Calculated properties

polar orthorhombic (Pca21) Hf0.5Zr0.5O2 with Ge on 3.12% of the cation sites and uncompensated vacancies on 1.56% of the O sites, stress-free, one quasi-random Zr16Hf15GeO63 cell, single domain, axis 1 the long one and 3 along the polarization as counted from fluorite by r2SCAN+rVV10 -> clamped-ion piezoelectric constant e33 0.63 C/m², internal-strain part of the piezoelectric constant e33 -2.25 C/m², clamped-ion elastic constant C33 427 GPa
polar orthorhombic HfO₂ (space group 29) with cation-site Be at 6.25% and compensating O vacancies on 3.12% of the O sublattice, fully relaxed, one Hf₃₀Be₂O₆₂ special quasirandom structure (SQS), single-domain, x_1 along the long axis and x_3 along P, with P referenced to fluorite by r2SCAN+rVV10 -> clamped-ion piezoelectric constant e33 0.54 C/m², internal-strain part of the piezoelectric constant e33 -1.71 C/m², clamped-ion elastic constant C33 450 GPa
polar orthorhombic HfO₂ (space group 29) with cation-site Al at 6.25% and compensating O vacancies on 1.56% of the O sublattice, ε_biax = -3%, (001) film, one Hf₃₀Al₂O₆₃ SQS, monodomain, axes: 1 long, 3 along P (P = 0 in fluorite) by r2SCAN+rVV10 -> clamped-ion piezoelectric constant e33 0.62 C/m², internal-strain part of the piezoelectric constant e33 -0.70 C/m², clamped-ion elastic constant C33 494 GPa
Nd-doped wurtzite AlN with Nd on 16.7% of cation sites, zero stress, single Al₄₀Nd₈N₄₈ SQS, monodomain state by r2SCAN+rVV10 -> clamped-ion piezoelectric constant e33 -0.60 C/m², internal-strain part of the piezoelectric constant e33 1.91 C/m², clamped-ion elastic constant C33 408 GPa
B-doped wurtzite Al₀.₆₇Sc₀.₃₃N with B on 2.08% of cation sites, zero stress, single Al₃₁Sc₁₆BN₄₈ SQS, monodomain state by r2SCAN+rVV10 -> clamped-ion piezoelectric constant e33 -0.49 C/m², internal-strain part of the piezoelectric constant e33 3.16 C/m², clamped-ion elastic constant C33 369 GPa
wurtzite Al0.83Sc0.17N with Ga on 8.33% of the cation sites, stress-free, one quasi-random Al36Sc8Ga4N48 cell, single domain by r2SCAN+rVV10 -> clamped-ion piezoelectric constant e33 -0.54 C/m², internal-strain part of the piezoelectric constant e33 2.41 C/m², clamped-ion elastic constant C33 415 GPa
polar orthorhombic ZrO₂ (space group 29) with cation-site La at 6.25% and compensating O vacancies on 1.56% of the O sublattice, ε_biax = -1%, (111) film, one Zr₃₀La₂O₆₃ SQS, monodomain, axes: 1 long, 3 along P (P = 0 in fluorite) by r2SCAN+rVV10 -> clamped-ion piezoelectric constant e33 0.62 C/m², internal-strain part of the piezoelectric constant e33 -2.46 C/m², clamped-ion elastic constant C33 418 GPa
polar orthorhombic Hf₀.₅Zr₀.₅O₂ (space group 29) with cation-site Y at 6.25% and compensating O vacancies on 1.56% of the O sublattice, ε_biax = +1%, (001) film, one Hf₁₅Zr₁₅Y₂O₆₃ SQS, monodomain, axes: 1 long, 3 along P (P = 0 in fluorite) by r2SCAN+rVV10 -> clamped-ion piezoelectric constant e33 0.57 C/m², internal-strain part of the piezoelectric constant e33 -2.26 C/m², clamped-ion elastic constant C33 420 GPa